Calculated properties

At the DFT-r2SCAN level, MgCr2Pd9 (I4/mmm) (remark: not the ground state) shows a volume of 14.9 Å³/atom. At the GW (G₀W₀@r²SCAN) level, Ge2S3H2 (R-3) (+1.5% biaxial strain in the (0001) plane) shows a calculated band gap of 4.65 eV. At the PBEsol+DMFT level, BaVO3 (P2_1/m) (on the lattice of SrVO3) shows a largest lasting moment of a d shell in the paramagnet of 0.988 μB and a largest instantaneous moment of a d shell of 1.591 μB. According to MACE-MPA-0 (machine-learned potential), MnAu4In3 (I4/mmm) has a formation energy of -0.10 eV/atom. At the rVV10 level, C17H13F3O5S (P-1) (remark: doubtful) shows an electron effective mass of 5.80 m_e. According to r²SCAN+D3(BJ), C3Cl3N3 (C2/c) (at 4 GPa) has a hole mass (harmonic mean over directions) of 1.371 m_e. According to SOGGA11-X, CCl2F3I (Cmce) (+2.4% uniaxial strain along [001], other dimensions held) has a calculated band gap of 5.29 eV. According to DFT-r2SCAN, K3Rb3H4Br2 (C2) has a volume of 30.5 Å³/atom. At the DFT-r2SCAN level, BaCaTa2O6 (P4/mmm) shows a density of 7.960 g/cm³, a mean distance to the nearest neighbour of 2.176 Å, a lattice constant a of 4.048 Å, a lattice constant c of 8.087 Å and a mean distance from the Ca site to its 12 nearest neighbours of 2.821 Å. According to DFT-PBEsol, Cs2AgLaCl6 (Fm-3m) (remark: without LO-TO splitting) has a highest zone-center phonon of 288 cm-1. According to MACE-MPA-0 (machine-learned potential), Mg5Pt6Al (Immm) has a bulk modulus of 130 GPa. At the PET-OMAD-S (machine-learned potential) level, B2 PdAl (Pm-3m) (+1.6% biaxial strain in the (001) plane) shows an energy relative to the unstrained cell of 3.258 meV/atom and a mean in-plane stress, positive in tension of 2.287 GPa. According to DFT-PBEsol, Na2ZnSnS4 (I-42m) has an electron effective mass of 0.24 m_e. At the DFT-HSE06 level, Pd6NiBi (P4/mmm) (+2% uniaxial strain along [001], other dimensions held) shows a magnetic moment of 0.29 μB/atom. At the DFT-PBEsol level, HfPt2 (I4/mmm) shows a volume of 16.8 Å³/atom. According to r²SCAN+D3(BJ), ReMoVSe5Te (Cm) has a volume of 21.1 Å³/atom.